{"compound": "YPdGa2Al4", "space_group": "P4/mmm", "method": "PBEsol", "resistivity ρ at 300 K [μΩ·cm]": 21.1}
{"compound": "BaAgCu", "space_group": "#187", "method": "PBEsol", "resistivity ρ at 300 K [μΩ·cm]": 14.8}
{"compound": "SrCuNiP2", "space_group": "#119", "method": "PBEsol", "resistivity ρ at 300 K [μΩ·cm]": 17.7}
{"compound": "CaLaPdAu", "space_group": "#38", "system": "at the lattice parameters of CaLaPdCu", "method": "PBEsol", "resistivity ρ at 300 K [μΩ·cm]": 23.2}